DFT results

Task: estimate the rev-vdW-DF2//r²SCAN+rVV10 result for tricarbonyl(1,3-cyclohexadiene)ruthenium adsorbed on a full inhibitor layer of aniline (bound by aniline → C6H6N* + ½ H2; 4.5 per nm²) on clean TiN(100) surface (1.78 nm² cell) (remark: not checked against measurements).
Answer: ΔE_ads for the molecularly adsorbed state (negative = stable) -0.42 eV

Task: estimate the r²SCAN+rVV10 result for the reaction Hf(NMe2)4 → Hf(NMe2)3* + NMe2* (Hf(NMe2)4 = tetrakis(dimethylamido)hafnium) at a full inhibitor layer of 1,3-diisopropylimidazol-2-ylidene (bound by IiPr → IiPr*; 1.3 per nm²) on pristine Cu(111) (1.48 nm² cell) (remark: an unconfirmed saddle; the inhibitors move aside, over an unknown barrier).
Answer: Bader charge on the reacting Hf atom in the transition state 2.23 e and Bader charge on the reacting N atom in the transition state -1.13 e

Task: estimate the rev-vdW-DF2//r²SCAN+rVV10 result for the reaction C6H13F3NSi* → C3H4F3* + C3H9NSi* at a full inhibitor layer of (dimethylamino)dimethyl(3,3,3-trifluoropropyl)silane (bound by SiMe2(C2H4CF3)(NMe2) → SiC6H13NF3* + CH3*; 1.3 per nm²) on pristine W(110) (1.48 nm² cell) (remark: r2SCAN+rVV10 missed its lab check on layers' densities and losses).
Answer: Ea 0.68 eV

Q: What does transition-state theory on r²SCAN+rVV10 give for the reaction PC4H11O3* + PC4H10O3* → P2C8H19O5* + H2O* at a full inhibitor layer of butylphosphonic acid (bound by BuPO3H2 → PC4H10O3* + ½ H2; 5.7 per nm²) on pristine Ru(0001) (1.57 nm² cell) (remark: this method missed its lab check on layers' densities and losses; a lower path may exist; other bonds change too; the products may lie far above their lowest places; with estimated vibrations)?
A: The log10 kr (reverse reaction, kr in s⁻¹) at 250 °C is 5.6.

Q: What does ωB97M-V//r²SCAN+rVV10 give for the reaction OctSH → C8H17S* + H* (by S-H scission; OctSH = 1-octanethiol) on amorphous HfO2 with 6.7 OH per nm² (2.39 nm² cell) (remark: not checked against measurements; one patch of a glass that a learned potential made; the product is barely a minimum)?
A: The E(adsorbed products) − E(separated reactants) is -1.15 eV.

Task: estimate the transition-state theory on HSE06-D3(BJ)//r²SCAN+rVV10 result for the reaction O-H* + MoO2Cl2 → O-MoO2Cl* + HCl at a full inhibitor layer of phenol (bound by phenol + OH* → C6H5O* + H2O; 4.1 per nm²), less one molecule per cell, on amorphous SiO2 with 4.1 OH per nm² (1.45 nm² cell, gas at 10 Pa) (remark: not checked against measurements; one patch of a glass that a learned potential made; the slab has a lower form; with estimated vibrations).
Answer: log10 of the site-normalised net rate (s⁻¹) at 250 °C, parallel reactions not considered -10.3, log10 of the site-normalised net rate (s⁻¹) at 400 °C, parallel reactions not considered -8.2 and log10 of the site-normalised net rate (s⁻¹) at 550 °C, parallel reactions not considered -6.9

Task: estimate the HSE06-D3(BJ)//r²SCAN+rVV10 result for the reaction O-[C3H9Si]* + InCp → O-In* + [C3H9Si]C5H5 (InCp = (cyclopentadienyl)indium) at a full inhibitor layer of (dimethylamino)trimethylsilane (bound by SiMe3(NMe2) + H* → SiC3H9* + C2H7N; 2.7 per nm²) on amorphous Al2O3 film surface with an areal OH density of 7.2/nm² (1.11 nm² cell) (remark: not checked against measurements; an unconfirmed saddle; one patch of a glass that a learned potential made; the slab has a lower form).
Answer: ΔETS (vs. separated reactants) 1.89 eV and surface reaction barrier starting from the adsorbed state 2.55 eV

Task: estimate the RPBE//r²SCAN+rVV10 result for a full inhibitor layer of 3-hexyne (bound by hexyne → C6H9* + ½ H2) on bare cubic TaN(100), distorted (1.54 nm² cell, 3.2 molecules per nm²) (remark: r2SCAN+rVV10 missed its lab check on layers' densities and losses; its electronic state is in doubt).
Answer: mean reaction energy, ΔE_rxn, per molecule -0.13 eV